When Hg3Cd8MnTe12 in P1 is calculated with r2SCAN+rVV10, the volume per atom is 34.3 Å³ per atom.

We ran DFT (r2SCAN) on YMgRhIn<sub>3</sub> in Pmma, orthorhombic and found that its total magnetic moment per atom is 0.00 Bohr magnetons per atom.

When K2Dy4Cu4S9 in C2/m is calculated with DFT (r2SCAN), the bulk modulus is 61 GPa.

When Ca<sub>3</sub>Al<sub>3</sub>N<sub>5</sub> in P-1, triclinic is calculated with G0W0 from r2SCAN, the calculated smallest direct gap from G0W0 with spin-orbit coupling is 4.41 eV and the lowest direct bandgap relative to the fundamental bandgap (one-shot GW with spin-orbit interaction) is 0.11 eV.

When Cd<sub>2</sub>ZnTe<sub>2</sub>Se in Imm2, orthorhombic is calculated with r2SCAN+rVV10, the bulk modulus is 49 GPa.

When orthorhombic ZnAs (0 0 1) is calculated with band alignment (HSE06, as a correction to r2SCAN+rVV10) (remark: edges about 0.4 eV higher on a face of like energy), the HSE06 driving force for photocatalytic H₂ evolution at pH 7 is 0.13 eV, the E(O₂/H₂O) − E<sub>V</sub> (HSE06, pH 7) is -0.44 eV and the minimum HSE06 band-edge margin of the lowest-energy surface for straddling the water redox potentials at neutral pH is -0.44 eV.

When K<sub>2</sub>HgSnSe<sub>4</sub> in I-42m, tetragonal is calculated with r2SCAN+rVV10, the theoretical density is 5.27 g/cm3, the energy relative to competing phases is -27 meV/atom and the E<sub>coh</sub> is 2.97 eV per atom. When K2HgSnSe4 (tetragonal) is measured, the density is 5.237 g/cm³ (X-ray density).

When an isolated Cu solute atom in Ta<sub>2</sub>Nb<sub>3</sub>C<sub>4</sub> in C2/m, monoclinic is calculated with DFT (r2SCAN), the Cu solution enthalpy is 2.45 eV, the enthalpy of solution of Cu at saturation is 2.45 eV, the change in supercell volume due to one Cu atom is 8.2 Å^3 and the excess of the dissolution enthalpy at saturation over its element-referenced value is 0.00 eV.

We ran DFT (r2SCAN) on Co<sub>8</sub>N (1 1 0) in Fm-3m, cubic and found that its surface energy per unit area is 2.27 J/m2.

We ran hybrid DFT (HSE06) on MgNbO<sub>4</sub> in P-1, triclinic and found that its calculated smallest direct gap is 4.64 eV.

We ran r2SCAN+rVV10 on Pt2Te3 in R-3m and found that its theoretical density is 10.66 g/cm3, its energy relative to competing phases is -2 meV/atom, its E<sub>coh</sub> is 4.33 eV per atom and its DOS at E<sub>F</sub> is 0.26 per eV per atom.

When CuIn8(PF6)7F6 in P1 is calculated with DFT (r2SCAN), the formation energy from the elements is -2.58 eV per atom.

We ran DFT (r2SCAN) on Hf<sub>4</sub>Rh<sub>5</sub>Ir in C2/m, monoclinic and found that its shear modulus of elasticity is 79 GPa and its Young's modulus E is 210 GPa.

We ran DFT (r2SCAN) on Y<sub>5</sub>Ga<sub>3</sub> in P6<sub>3</sub>/mcm, hexagonal and found that its formation energy from the elements is -0.59 eV per atom.

We ran DFT (r2SCAN) on the (041) surface of La2Cu2Ga in Cmmm and found that its workfunction is 2.85 eV.

We ran r2SCAN+rVV10 on Gd<sub>3</sub>As<sub>2</sub>Te in P-3m1, trigonal and found that its elongation of the Wulff shape is 1, its flatness of the crystal's equilibrium form is 1.01, its proportion of the equilibrium particle surface occupied by the dominant facet type is 98 %, its area-averaged γ of the equilibrium crystal shape (ECS) is 0.83 J/m2, its formation energy of a 5 nm nanoparticle is -1.563 eV per atom and its particle sphericity from the Wulff construction is 0.815.

When ScFeAl in Cmcm, orthorhombic is calculated with DFT (r2SCAN), the average energy of a set of vacancies is 2.20 eV.

We ran DFT (r2SCAN) on the (11-22) surface of BaSi4O9 in P-6c2 and found that its ionization potential (IP) is 6.69 eV.

We ran DFT (r2SCAN) on Mn<sub>3</sub>Fe (1 1 2) in Immm, orthorhombic (slab: large) and found that its adsorption energy E<sub>ads</sub> of H at the r2SCAN level is -0.906 eV, its E<sub>ads</sub> of CO (r2SCAN) is -2.17 eV and its ΔE(H*) − ΔE(CO*) computed with r2SCAN is 1.27 eV.

We ran DFT (r2SCAN) on δ-HfN and found that its total magnetic moment per atom is 0.00 Bohr magnetons per atom.

When an Ag<sub>i</sub> center in rutile SnO<sub>2</sub> is calculated with the study of a defect in DD-RSH-CAM (with r2SCAN's lattice and size correction), the min(E<sub>T</sub> − E<sub>V</sub>, E<sub>C</sub> − E<sub>T</sub>) for the deepest defect level in DD-RSH-CAM is 1.99 eV.

When the (011) surface of La6CoPd2 in P21/c is calculated with PET-MAD, the adsorption energy of intact H<sub>2</sub> from a machine-learned potential, with geometries optimized by the same potential is -0.24 eV.

We ran DFT (PBEsol) on Mg<sub>3</sub>PdCu in Cmcm, orthorhombic and found that its total magnetic moment per atom is 0.00 Bohr magnetons per atom.

When SrAu<sub>5</sub>In in I-4m2, tetragonal is calculated with DFT (r2SCAN), the theoretical density is 13.57 g/cm3, the energy relative to competing phases is -10 meV/atom, the E<sub>coh</sub> is 3.53 eV per atom and the DOS at E<sub>F</sub> is 0.26 per eV per atom.

We ran a fit to the RPA's screening (on r2SCAN's bands) on Ag<sub>2</sub>ZnSnS<sub>4</sub> in I-42m, tetragonal and found that its screening wavenumber is 1.25 Å⁻¹.

When KAgZrS<sub>3</sub> in Cmcm, orthorhombic (elements: metals) is calculated with DFT (r2SCAN), the formation energy of the most stable exchange antisite pair is 0.48 eV.

When Sc4CuS2 in R-3m is calculated with DFT (r2SCAN), the theoretical density is 3.78 g/cm3, the energy relative to competing phases is 113 meV/atom, the E<sub>coh</sub> is 4.89 eV per atom and the DOS at E<sub>F</sub> is 0.69 per eV per atom.

When the (150) surface of YSc4O in Cmcm is calculated with DFT (r2SCAN), the workfunction is 3.65 eV.

When Bi<sub>8</sub>Ga<sub>16</sub>MoS<sub>31</sub> in P1, triclinic is calculated with r2SCANh (remark: the magnetic order is undecided), the largest local moment is 2.67 μB and the saturation magnetisation μ_0M_s is 0.03 T.

We ran DFT (r2SCAN) on YPdIn (10-11) in P-62m, hexagonal and found that its surface energy per unit area is 1.26 J/m2.

When BeNi<sub>7</sub>C<sub>32</sub>O<sub>32</sub> in R3, rhombohedral is calculated with r2SCAN+rVV10, the formation energy from the elements is -0.61 eV per atom.

We ran DFT (r2SCAN) on Zn<sub>2</sub>AsN<sub>3</sub> (1 1 0) in Cmc2<sub>1</sub>, orthorhombic and found that its surface energy per unit area is 1.60 J/m2.